Simulation summary

amorphous SiO2 with 4.1 OH per nm², hexafluoroacetylacetone (enol) adsorbed, 1.45 nm² cell, gas at 10 Pa by transition-state theory on HSE06-D3(BJ)//r2SCAN+rVV10 (remark: not checked against measurements; one patch of a glass that a learned potential made; the slab has a lower form) => log10 of the equilibrium site occupancy (fraction of sites) by the intact molecule at 250 °C, neglecting reactions -7.1